{"compound": "Al4TiO8", "space_group": "No. 12", "method": "r2SCAN meta-GGA", "shear elastic modulus [GPa]": 104, "elastic modulus [GPa]": 263, "Poisson's ratio (μ)": 0.26, "D_calc [g cm⁻³]": 3.57, "B [GPa]": 178, "elastic anisotropy index Aᵁ": 0.58}
{"compound": "LaFeNiAs2", "space_group": "No. 119", "method": "r2SCAN meta-GGA", "shear elastic modulus [GPa]": 40.0, "elastic modulus [GPa]": 105, "Poisson's ratio (μ)": 0.31, "D_calc [g cm⁻³]": 7.36, "B [GPa]": 90.6, "elastic anisotropy index Aᵁ": 0.83}